First-principles data

Formula	Space group	Case	Functional	Remark	Result
Ni$_{3}$Au	R$\bar{3}$m, #166	-	EAM (force field)	-	V/N 12.7 Å³ per atom
tantalum carbide	P6$_{3}$/mmc, #194	-	PBEsol	-	N(E) within ~0.2 eV of E$_{F}$ 0.402 states/eV per atom; average band velocity magnitude at E$_{F}$ 4.861 10⁵ m/s
AgLiTa2O6	Cmmm	-	PBE	-	cell length a 7.789 Å; b 7.829 Å; lattice constant c 3.976 Å; theoretical density 7.845 g cm⁻³; nearest-neighbor distance averaged over all atoms 2.095 Å; shortest center-to-vertex distance in the Ag coordination polyhedron 2.512 Å
Zr3GeO8	P2/m	on the lattice of Sn3GeO8	PBE	-	G$_{VRH}$ 97.13 GPa; aggregate Young's modulus Y (VRH) 255.1 GPa; isotropic Poisson ratio (VRH) 0.313; aggregate compressional wave velocity V$_{P}$ 8.033 km/s; shear sound speed (polycrystalline) 4.188 km/s
NbZrCrN$_{3}$	I4mm, #107	biaxial ε$_{∥}$ = -1%, (001) plane	PBE	-	magnetic moment per atom 0.00 μB per atom
HfTaSe$_{4}$	-	isolated sheet	r²SCAN	without LO-TO splitting	highest optical phonon frequency at Γ 248 cm^-1
Co$_{2}$Ni	P$\bar{3}$m1, #164	-	WC	-	calculated band-gap energy 0.00 eV
NaLuO$_{2}$	I4$_{1}$/amd, #141	biaxial ε$_{∥}$ = +2.25%, (001) plane	PBE	-	cell length a 4.634 Å; lattice constant c 9.850 Å; theoretical density 7.222 g cm⁻³; nearest-neighbor distance averaged over all atoms 2.236 Å; shortest center-to-vertex distance in the Lu coordination polyhedron 2.205 Å; longest Lu–neighbour distance in the first coordination sphere 2.331 Å